Q: What does PBEsol on HSE06+D3(BJ) geometries give for an O vacancy (charge +2; 1.8 Å into the amorphous SiO2 from the interface; nearest its centre are O at 1.9 Å, O at 2.4 Å and Si at 2.6 Å) in a stack of amorphous SiO2 on monolayer MoS2 (remark: atoms' shifts narrowly missed their lab check; one small model of the interface; includes a wider rearrangement of the stack)?
A: The initial-state S 2p XPS shift produced by the defect at a single atomic site 3.6 Å from its center is 1.77 eV, the initial-state O 1s XPS shift produced by the defect at a single atomic site 3.7 Å from its center is 1.86 eV, the initial-state S 2p XPS shift produced by the defect at a single atomic site 3.8 Å from its center is 0.70 eV, the initial-state O 1s XPS shift produced by the defect at a single atomic site 4.1 Å from its center is 1.32 eV and the initial-state O 1s XPS shift produced by the defect at a single atomic site 4.2 Å from its center is 1.14 eV.